Computed values

ordered ZrTe0.75Se0.25 [Pm] | HSE06 (remark: doubtful: the cell and its end members may not have kept one structure) | formation energy referenced to the Pnma phases of ZrTe and ZrSe: 25.95 meV/atom